First-principles data

* cubic nickel diantimonide (No. 225), in the unit cell of PtSb2: GGA-PBEsol electronic DOS in a window of about ±0.2 eV centered on the Fermi energy 0.416 states/eV per atom, average electron speed at the Fermi level 5.704 10⁵ m/s, largest local magnetic moment (spin contribution) 0.000 Bohr magnetons
* MoNbCN (P21/m): HISS electronic DOS in a window of about ±0.2 eV centered on the Fermi energy 0.273 states/eV per atom
* hexagonal Nb4B2SnS (No. 187): HSE06 hybrid DFT electronic DOS in a window of about ±0.2 eV centered on the Fermi energy 0.316 states/eV per atom
* tetragonal Mg2Y3Sc (No. 123), +1.5% [100] uniaxial strain: HSE06 hybrid DFT electronic DOS in a window of about ±0.2 eV centered on the Fermi energy 1.031 states/eV per atom
* trigonal TiSnTe4 (No. 156), under biaxial strain of -1.5% in the (0001) plane: DFT-LDA electronic DOS in a window of about ±0.2 eV centered on the Fermi energy 0.643 states/eV per atom, strain energy Es 3.361 meV per atom, average of the two in-plane principal stresses (tension taken as positive) -1.110 GPa
* trigonal niobium subcarbide (No. 164), -3.6% strain along the [0001] axis, no transverse cell relaxation: GGA-PBEsol electronic DOS in a window of about ±0.2 eV centered on the Fermi energy 0.560 states/eV per atom, average electron speed at the Fermi level 3.306 10⁵ m/s, strain energy Es 26.25 meV per atom, σ (uniaxial, tension positive) -16.63 GPa
* D022 TaPd3 (I4/mmm), +2.4% uniaxial strain along [100]: GGA-PBEsol electronic DOS in a window of about ±0.2 eV centered on the Fermi energy 0.363 states/eV per atom, average electron speed at the Fermi level 5.249 10⁵ m/s, strain energy Es 4.692 meV per atom, σ (uniaxial, tension positive) 4.169 GPa
* SrPbCu2Sb2 (P-3m1): MN12-SX electronic DOS in a window of about ±0.2 eV centered on the Fermi energy 0.074 states/eV per atom
* hexagonal Hf4ZnAlC2 (No. 187): GGA-PBEsol electronic DOS in a window of about ±0.2 eV centered on the Fermi energy 0.557 states/eV per atom, isotropic shear modulus μ (Hill approximation) 81.55 GPa, E_Hill 204.3 GPa, elastic stiffness coefficient c11 286.5 GPa, elastic stiffness coefficient c12 84.12 GPa, elastic stiffness coefficient c13 65.71 GPa
* hexagonal Ta4V3 (No. 191): DFT-LDA electronic DOS in a window of about ±0.2 eV centered on the Fermi energy 1.052 states/eV per atom
* TaMo5 (C2/m): HSE06 hybrid DFT electronic DOS in a window of about ±0.2 eV centered on the Fermi energy 0.378 states/eV per atom
* monoclinic ZrTiSe4 (No. 10), under biaxial strain of -1.5% in the (100) plane: optB88-vdW electronic DOS in a window of about ±0.2 eV centered on the Fermi energy 0.223 states/eV per atom